Calculated properties

With r²SCAN, we obtain for Ga₅InNPSb₄ (space group Pmm2) an energy of formation of -0.2 eV per atom.